DFT results

| formula | symmetry | system | functional | result |
|---|---|---|---|---|
| yttrium gallium garnet (Y3Ga5O12) | - | magnesium interstitial defect (Mg(i)) | the study of a defect (r2SCAN, against HSE06's band edges, with one trapped carrier's self-interaction removed) | defect formation energy E_f (EF at midgap, most favorable chemical potentials) 1.64 eV; midgap interstitial formation energy E_form relative to the elemental phase -0.66 eV |
| LiCaN | Pnma | - | r²SCAN | density ρ 2.39 g cm⁻³; E_compound − E_competing phases -37 meV per atom; cohesive energy of the solid 3.59 eV/atom |
| Fe8Al3 | No. 166 | - | r²SCAN | net spin moment 1.80 Bohr magnetons per atom |
| Be8Cd7PbGe16P32 | I-4 | - | r2SCANh | calculated band gap 0.50 eV |
| Er2Rh3Ga5 | No. 72 | (101) face | r²SCAN | hydrogen adsorption energy calculated with the r²SCAN functional -0.53 eV; sulfur adsorption energy calculated with the r²SCAN functional -1.932 eV; r²SCAN adsorption energy difference ΔE_H* − ΔE_S* 1.40 eV |
| MnCoB3 | No. 63 | - | r²SCAN | maximum magnetic moment on an individual atom 2.59 Bohr magnetons; net magnetization 0.00 T; modulus of the electron spin polarization P(EF) 0.00 %; magnetic energy difference ΔE = E_other − EFM (lowest-energy other order) -94 meV per magnetic atom |
| half-Heusler LiZnSb | - | - | G0W0 from r2SCAN | calculated minimum direct gap minus fundamental gap from G0W0, excluding exciton binding 0.09 eV |
| Hf3Ir | I-42m | - | r²SCAN | formation enthalpy -0.58 eV/atom |